[vdW-DF-cx] AcAgOS (P4/nmm): formation energy from the elements = -2.14 eV atom⁻¹
[DFT-r2SCAN] La3YIn2Se3S3 (Cm): minimum optical phonon frequency ω_min at the Γ point (imaginary modes negative) = 27.59 cm^-1
[DFT-PBEsol] rhombohedral Ca₄MgTe₅ (R-3m, rhombohedral) (remark: without LO-TO splitting): top zone-centre optical mode = 242 cm^-1
[DFT-HSE06] Sn7Pb (P-43m): mean atomic volume = 36.0 Å³/atom
[DFT-r2SCAN] tetragonal MnCo₂AuN (P4/mmm, tetragonal): formation energy from the elements = -0.21 eV atom⁻¹
[MACE-MPA-0 (machine-learned potential)] BaAuZn2Ga (I4mm): C44 = 24.00 GPa, Poisson's ratio ν_H in the Hill approximation = 0.330, longitudinal sound velocity v_l (polycrystalline) = 2.979 km/s, v_t (polycrystal) = 1.502 km/s, Debye temperature (elastic) = 175.9 K
[DFT-HSE06] hexagonal YPdAs (P6₃mc, hexagonal): D(E) averaged from about 0.2 eV below to about 0.2 eV above E_F = 0.122 states/eV per atom, G_H = 45.26 GPa, polycrystalline Young's modulus (Hill) = 119.2 GPa, C11 = 202.7 GPa, C12 = 123.4 GPa, C13 = 60.06 GPa
[r2SCAN+rVV10] orthorhombic Rb₂PdTe₂ (Immm, orthorhombic): calculated band gap = 0.82 eV
[DFT-HSE06] rhombohedral ordered InP₀.₂₅Sb₀.₇₅ (R3m, rhombohedral), biaxially strained by -4.5% in the (0001) plane, cell otherwise fixed: D(E) averaged from about 0.2 eV below to about 0.2 eV above E_F = 0.022 states/eV per atom, total energy per atom referenced to zero strain = 53.20 meV atom⁻¹, mean biaxial stress (tension positive) = -6.397 GPa
[DFT-r2SCAN] cubic NbSi (P2₁3, cubic): mass per unit volume = 6.263 g/cm3, average nearest-neighbor distance ⟨d_NN⟩ = 2.556 angstrom, unit cell dimension a = 5.044 angstrom, minimum nearest-neighbour distance for Nb = 2.556 angstrom
[rVV10] rhombohedral Cu₂SnBr₆ (R-3, rhombohedral), P = 2 GPa: mean atomic volume = 25.8 Å³/atom
[DFT-PBEsol] tetragonal Ca₃AgMg₂ (P4/mmm, tetragonal), fixed Ca₃AgIn₂ cell: bulk resistivity at room temperature = 12.3 μΩ·cm
[optB88-vdW] orthorhombic HfWB₂ (Amm2, orthorhombic): mean atomic volume = 11.5 Å³/atom
[DFT-PBEsol] rhombohedral ordered ScSe₀.₅Te₀.₅ (R-3m, rhombohedral) (remark: doubtful): bulk resistivity × MFP, c direction = 53.28 10⁻¹⁶ Ω m²
[PET-OMat-S (machine-learned potential)] CsRb3Te2 (P-4m2): formation energy from the elements = -1.02 eV atom⁻¹
[PET-OMat-S (machine-learned potential)] rhombohedral Ga₃Al₂P₂Sb₃ (R3m, rhombohedral), +2.25% shear, axes [11-20] and [1-100]: total energy per atom referenced to zero strain = 1.397 meV atom⁻¹, σ_shear = 0.769 GPa